gaseous PbCl2, name: lead dichloride | ωB97M-V//ωB97X-D3(BJ) | Pb 6p share of the extra electron's orbital in the relaxed anion 88 % | Cl 3p share of the extra electron's orbital in the relaxed anion 9 % | root-mean-square radius of the extra electron's orbital in the relaxed anion 2.1 Å